Simulation summary

Q: What does G₀W₀@r2SCAN (with r2SCAN's spin-orbit coupling added) give for cubic Cs2Te (cesium telluride) in Fm-3m?
A: The computed least direct gap by G0W0 with spin-orbit coupling is 3.75 eV and the computed excess of the least direct gap over the band gap by G0W0 with spin-orbit coupling is 0.42 eV.

Task: estimate the rev-vdW-DF2 result for rhombohedral Sb8Te9 in R-3m.
Answer: density 6.37 g/cm³, energy above competing phases -2 meV/atom and states at Fermi level 0.01 per eV per atom

Task: estimate the r2SCAN result for tetragonal GaV2O4 in I41/amd.
Answer: density 5.36 g/cm³, energy above competing phases -24 meV/atom, cohesive energy 5.79 eV/atom and states at Fermi level 0.17 per eV per atom

Task: estimate the r2SCAN result for hexagonal YCuSn in P63mc.
Answer: formation energy -0.7 eV per atom

Measurements on TeO2 (phase not stated) find a refractive index of 2.26 (single crystal, at 630 nm, anomalous Bragg diffraction geometry). Measurements on TeO2 (tellurite, Pbca) find a size of the birefringence of 0.35 (single crystal, at 671 nm).
Task: estimate the HSE06, of the electrons alone, at long wavelengths result for gamma-TeO2 in P212121.
Answer: birefringence 0.118 and refractive index 2.023

Q: What does r2SCAN give for Dy5Zn3 in I4/mcm?
A: The shear modulus is 17 GPa and the Young's modulus is 47 GPa.

Task: estimate the HSE06 result for InGaSe3 in P61.
Answer: computed least direct gap 2.30 eV, computed band gap with spin-orbit coupling 2.20 eV, density 5.07 g/cm³ and energy above competing phases -10 meV/atom

Task: estimate the r2SCAN result for a (112)-oriented surface of orthorhombic CaGeO3 (calcium metagermanate) in Cmcm.
Answer: surface energy 0.9 J/m²

Task: estimate the r2SCAN result for orthorhombic TiNb2C3 in Immm.
Answer: bulk modulus 297 GPa

Task: estimate the r2SCAN result for tetragonal Pd5ZnSe in P4/mmm.
Answer: formation energy -0.3 eV per atom

Task: estimate the r2SCAN result for orthorhombic NbPt3 in Pmmn.
Answer: bulk modulus 271 GPa

Task: estimate the r2SCAN result for triclinic MoNCl3 (molybdenum nitride trichloride) in P-1.
Answer: magnetic moment 0.0 μB per atom

Q: What does r2SCAN give for Ca2HgZnS4 in I-42m?
A: The density is 3.71 g/cm³, the energy above competing phases is 216 meV/atom and the cohesive energy is 3.56 eV/atom.

Q: What does HSE06 with spin-orbit coupling where it matters give for alpha-bismuth tetratitanate (carriers: electrons)?
A: The electron effective mass is 1.82 electron masses.

Task: estimate the r2SCANh result for trigonal Mg2In2Te5 in P-3m1.
Answer: formation energy -0.7 eV per atom

Task: estimate the r2SCAN+U result for orthorhombic In3VO7 in Cmcm.
Answer: bulk modulus 169 GPa